According to r2SCAN+rVV10, a 2D sheet of alpha-molybdic anhydride (Pnma) (2 layers) has a directional harmonic mean hole mass ⟨1/m_h*⟩⁻¹ of 1.154 m0. At the DFT-PBE level, the As_Te defect (site 1 of 2) in Pt3 Se4 Te2 (P3m1) (1 in 8) (remark: doubtful: it includes the strain energy of another functional's geometry) shows a substitution energy E_sub of 0.19 eV. At the DFT (LDA) level, a sheet of Y2C2IBr (Cm) (1 layer) shows an electronic density of states near the Fermi level (within about 0.2 eV) of 0.295 states/eV per atom. According to LAK, the neutral Va_Zr defect in C15 ZrV2 (Fd-3m) (24-atom cell, V-rich) (remark: doubtful: it includes the strain energy of another functional's geometry) has an E_form of 3.43 eV.